Computed values

Formula	Symmetry	Functional	Shear modulus [GPa]	Young's modulus [GPa]
LiMn4Ir2Pt5	P4/mmm	r2SCAN	94	242
Mg6RuO8	Fm-3m	r2SCAN	100	244